First-principles data

gaseous SnCl2(NHMe2) (name: dichloro(dimethylamine)tin) was studied in ωB97M-V//ωB97X-D3(BJ), where its proportion of Cl 3p character in the vertically ionised molecular orbital equals 36 %, its proportion of Sn 5s character in the vertically ionised molecular orbital equals 31 %, its proportion of Sn 5p character in the vertically ionised molecular orbital equals 23 %, its proportion of N 2p character in the vertically ionised molecular orbital equals 6 % and its root-mean-square radius of the orbital emptied on vertical ionisation equals 2.1 angstrom.